Calculated properties

r2SCAN meta-GGA run on non-crystalline In–Ga–Zn oxide with [In]:[Ga]:[Zn] = 2:1:3, H on metal at an O vacancy holding two H (charge 0) (remark: such values missed their lab check, which had only other elements; a learned potential made the glass) finished: size of the quadrupole coupling C_Q of ²H (mean over 14 sites) = 0.059 MHz, size of the quadrupole coupling C_Q of ²H (lowest of 14 sites) = 0.033 MHz, size of the quadrupole coupling C_Q of ²H (highest of 14 sites) = 0.089 MHz, scatter (1σ) of the size of the quadrupole coupling C_Q of ²H (over 14 sites) = 0.016 MHz, size of the quadrupole coupling C_Q of ²H (mean over the 4 sites where it's bonded to 2 In) = 0.047 MHz, size of the quadrupole coupling C_Q of ²H (mean over the 3 sites where it's bonded to 1 In and 1 Zn) = 0.053 MHz